formula & method & result \\
\hline
Pm-3m Ca3BiN(110) on F-43m BN(110) & r²SCAN+rVV10 & interface separation energy 0.61 J m-2; shortest interatomic distance across the interface 2.58 Å; interfacial dipole -1.39 eV \\
I4/mmm TiAl3(101) on P-3m1 CaMg2N2(0001) & r²SCAN+rVV10 & shortest interatomic distance across the interface 1.90 Å; interfacial dipole 2.06 eV \\